DFT results

Q: What does ωB97X give for rhombohedral Sn₂O₃ (tin sesquioxide) (space group R-3) ((0001) in-plane biaxial strain of +2.4%, no out-of-plane cell relaxation)?
A: The theoretical smallest direct gap is 7.685 eV.

Task: estimate the GW (G₀W₀@HSE06) result for tetragonal LiBGeO₄ (space group I-4).
Answer: theoretical smallest direct gap 8.735 eV

In experiments on unstrained SiC (3C, F-43m), the smallest direct gap is 6.0 eV (298 K).
Task: estimate the HSE06 result for 27R-silicon carbide (space group R3m) ((0001) in-plane biaxial strain of +1.6%, no out-of-plane cell relaxation).
Answer: theoretical smallest direct gap 4.162 eV

Q: What does DD-r²SCANH give for orthorhombic CaAu₂GeS₄ (space group I222)?
A: The theoretical smallest direct gap is 2.832 eV.

Q: What does GW (G₀W₀@r²SCAN) give for monoclinic Sn₃Se₂Te (space group P2₁/m) (fixed Pb₃Se₂Te cell)?
A: The theoretical smallest direct gap is 0.543 eV.

Q: What does TASK give for hexagonal HfSiC₂ (space group P6₃mc)?
A: The theoretical smallest direct gap is 1.769 eV.

Task: estimate the SG4 result for rhombohedral Cd₄BeS₄Se (space group R3m).
Answer: theoretical smallest direct gap 0.866 eV

Q: What does PBEsol give for monoclinic NaTlFe₂Se₄ (space group C2) (remark: doubtful: the gap is so narrow that the bands may be crossed or inverted)?
A: The theoretical smallest direct gap is 0.287 eV.

When In2O3 (Ia-3) is measured, the band gap is 2.6 eV.
Q: What does HSE06 give for In2O3 (space group Pbcn)?
A: The theoretical smallest direct gap is 2.530 eV.

Q: What does HSE06 give for stannite Cu₂CdSnTe₄ (under uniaxial strain of +0.8% in the [001] direction)?
A: The theoretical smallest direct gap is 0.726 eV, the strain energy is 0.217 meV per atom and the tension-positive uniaxial stress is 0.287 GPa.

In the lab, CdSiP2 (I-42d) shows a smallest direct gap of 2.75 eV (chalcopyrite, 300 K, A, B, C transitions unresolved, electroreflectance).
Task: estimate the evGW0@r²SCAN result for cadmium silicon phosphide chalcopyrite.
Answer: theoretical smallest direct gap 1.935 eV

Q: What does revPBE0 give for tetragonal AgCdAsS₄ (space group I-4)?
A: The theoretical smallest direct gap is 3.326 eV.

Q: What does HSE06 give for monoclinic SnHfSi₂O₈ (space group P2/m)?
A: The theoretical smallest direct gap is 3.810 eV.

Task: estimate the HSE06 result for tetragonal AlB₂N₃ (space group I-4m2) ((110)-plane biaxial strain: +2.25%).
Answer: theoretical smallest direct gap 5.045 eV

Q: What does HSEsol give for rhombohedral ZrS₂ (zirconium(IV) sulfide) (space group R-3m) (pressure: 2 GPa)?
A: The theoretical smallest direct gap is 2.188 eV.

Task: estimate the WC result for CsTlIn2Br4 (space group P2/m).
Answer: theoretical smallest direct gap 2.137 eV